Computed values

Within an optimally tuned hybrid, cubic MgS₂ (Pa3̄, No. 205) is found to have a calculated energy gap of 4.29 eV.
hexagonal actinium trifluoride (AcF₃) (P6₃/mmc, No. 194) was studied in DFT-r2SCAN, where its net magnetic moment μ equals 0.00 μB/atom.
Within DFT-r2SCAN, hexagonal TbRhBi (P6̄2m, No. 189) is found to have a formation energy from the elements of -0.85 eV atom⁻¹.
Within DFT-r2SCAN, hexagonal TmNiIn (P6̄2m, No. 189) is found to have a formation energy from the elements of -0.56 eV atom⁻¹.
tetragonal ordered HgI₀.₅Br₀.₅ (I4mm, No. 107) was studied in r2SCAN+D4, where its calculated min. direct gap equals 2.62 eV.
tetragonal Ba₂CdH₆ (I4/mmm, No. 139) was studied in an optimally tuned hybrid with spin-orbit coupling, where its calculated energy gap equals 2.80 eV.
hexagonal Li₂BaCu₂P₂ (P6₃/mmc, No. 194) was studied in DFT-HSE06, where its net magnetic moment μ equals 0.00 μB/atom.
Within DFT-r2SCAN, monoclinic Li₂Mn₃B₂O₇ (Cc, No. 9) is found to have an E(lowest non-FM order) − E(FM) of -173 meV per magnetic atom.
Within DFT-r2SCAN, Yb2Ni7 (R-3m) is found to have a cell volume per atom of 13.6 Å³ per atom.
orthorhombic Sr₂CaAs₄ (Fdd2, No. 43) (start: r²SCAN) was studied in G0W0 from r2SCAN, where its min. Eg^dir (G0W0, r2SCAN start) equals 1.56 eV and its Eg,dir − Eg (G0W0 on r2SCAN) equals 0.25 eV.
Within r2SCAN+rVV10, monoclinic Tl₅ScO₄ (P2₁/m, No. 11) is found to have a bulk modulus B of 27 GPa.
Within DFT-r2SCAN, ZrMn6Ge5Si (P-6m2) is found to have a net magnetic moment μ of 0.00 μB/atom.